{"compound": "SrMgCoP₂O₈", "space_group": "P1̄", "method": "r2SCAN+U", "shear modulus G [GPa]": 41.3, "tensile modulus [GPa]": 106, "Poisson's coefficient ν": 0.28, "mass density [g/cm^3]": 3.91, "bulk modulus B [GPa]": 72.8, "A^U": 1.7}
{"compound": "InRu₅Y₂Si₂", "space_group": "P4/mbm", "method": "DFT-r2SCAN", "E_f [eV atom⁻¹]": -0.62}
{"compound": "AlVNbTi", "space_group": "F4̄3m", "method": "r2SCAN with spin–orbit coupling", "μ_orb of Ti (spins ∥ a) [μ_B]": -0.013, "μ_orb of Nb (spins ∥ a) [μ_B]": -0.007, "μ_orb of V (spins ∥ a) [μ_B]": -0.029}
{"compound": "Al₇PdBa₂", "space_group": "P4̄m2", "method": "DFT-r2SCAN", "shortest Al–Al bond length [Å]": 2.62, "closest Pd–Al contact distance [Å]": 2.62, "closest Ba–Al contact distance [Å]": 3.46}
{"compound": "Sr5Ag2Zn", "space_group": "I4/mcm", "method": "DFT-r2SCAN", "shear modulus G [GPa]": 11.3, "tensile modulus [GPa]": 29.1, "Poisson's coefficient ν": 0.29, "mass density [g/cm^3]": 4.15, "bulk modulus B [GPa]": 23.0, "A^U": 0.19}
{"compound": "NbTaY₂Ge₂", "space_group": "P4̄m2", "method": "DFT-r2SCAN", "density of states at the Fermi level with spin-orbit coupling [per eV per atom]": 0.31}
{"compound": "Zr₂UF₁₁", "space_group": "Ibam", "method": "r2SCAN+U", "electron DOS mass mde [m_0]": 5.2, "conduction band effective density of states Nc at 300 K [per cm³]": 3e+20, "energy of the next same-spin conduction band above the lowest conduction band [eV]": 0.07, "hole DOS effective mass [m_0]": 41, "valence-band effective DOS at 300 K [per cm³]": 6.5e+21, "ΔE to next VB (same spin) [eV]": 0.00}
{"compound": "ScBiO₄", "space_group": "P2/c", "method": "DFT-r2SCAN", "shear modulus G [GPa]": 68.9, "tensile modulus [GPa]": 180, "Poisson's coefficient ν": 0.30, "mass density [g/cm^3]": 6.97, "bulk modulus B [GPa]": 150, "A^U": 0.64}
{"compound": "InPt₂SrSb", "space_group": "P2₁/m", "method": "DFT-r2SCAN", "elastic stiffness constant C44 [GPa]": 29.0, "elastic stiffness constant C55 [GPa]": 28.7, "elastic stiffness constant C66 [GPa]": 12.5, "elastic stiffness constant C15 [GPa]": 6.3, "elastic stiffness constant C25 [GPa]": -5.6, "elastic stiffness constant C35 [GPa]": 1.8}
{"compound": "Mn₂ScB₄", "space_group": "Immm", "method": "DFT-r2SCAN", "elastic stiffness constant C11 [GPa]": 502, "elastic stiffness constant C12 [GPa]": 72.3, "elastic stiffness constant C13 [GPa]": 63.4, "elastic stiffness constant C22 [GPa]": 356, "elastic stiffness constant C23 [GPa]": 103, "elastic stiffness constant C33 [GPa]": 480}
{"compound": "SnNi₂Te₃", "space_group": "P3̄m1", "method": "r2SCAN+rVV10", "electric field gradient Vzz at Sn [×10²¹ V/m²]": 4.23, "Sn quadrupolar asymmetry parameter ηQ": 0.00, "electric field gradient Vzz at Te [×10²¹ V/m²]": -7.01, "Te quadrupolar asymmetry parameter ηQ": 0.26}
{"compound": "U₃NiO₁₀", "space_group": "P1̄", "method": "DFT-HSE06", "maximum absolute local magnetic moment on Ni (atomic-sphere integration) [μ_B]": 1.71}